Calculations on Se incorporated on the Cd sublattice (SeCd) in Sr2PbO4-type Cd₂SnO₄ (site fraction 1/8) with HSE06 yield an energy of substitution of 3.76 eV.